Computed values

aqueous Si(OH)F2-F + H2O reaction (Si-F cleavage), 3 additional explicit water molecules, pure water, associative mechanism by r2SCAN-D4/SMD//B3LYP-D4 (remark: this method missed its lab check; the change with temperature is unreliable) -> log10 of the Eyring rate per bond in s⁻¹ (80 °C, in pure water) 7.9, log10 of the Eyring rate per bond in s⁻¹ (160 °C, in pure water) 7.3
the aqueous cleavage of the Si-N bond of Si(NH2)(OH)2-NH2 (a cluster model of silicon nitride) by water, 3 further explicit waters, in pure water, associative path by ωB97M-V/C-PCM//B3LYP-D4 (remark: this method missed its lab check; the change with temperature is unreliable; ωB97M-V's Si-N barriers are far below those from measured etch rates) -> log10 of the Eyring rate per bond in s⁻¹ (80 °C, in pure water) 2.2, log10 of the Eyring rate per bond in s⁻¹ (160 °C, in pure water) 2.5